Calculated properties

cubic ordered CdSe0.75S0.25 in No. 215
functional: r2SCAN+rVV10
net magnetic moment μ: 0.00 μ_B/atom

monoclinic InGa7Al24N32 in No. 8
functional: r2SCANh
net magnetic moment μ: 0.00 μ_B/atom

orthorhombic Tl2SnO3 in No. 62
functional: HSE06 hybrid DFT
net magnetic moment μ: 0.00 μ_B/atom

orthorhombic Mn2FeAl in No. 44
functional: r2SCAN meta-GGA
net magnetic moment μ: 0.00 μ_B/atom

cubic Ge7AsF32 in No. 217
functional: optB86b-vdW
remark: the magnetic order is undecided
net magnetic moment μ: 0.03 μ_B/atom

triclinic ZnNi3B4O10 in No. 1
functional: r2SCAN+U
net magnetic moment μ: 0.00 μ_B/atom

K2W2O7 in P21/c
functional: r2SCAN meta-GGA
net magnetic moment μ: 0.00 μ_B/atom

InS in Pnnm
functional: HSE06 hybrid DFT
net magnetic moment μ: 0.00 μ_B/atom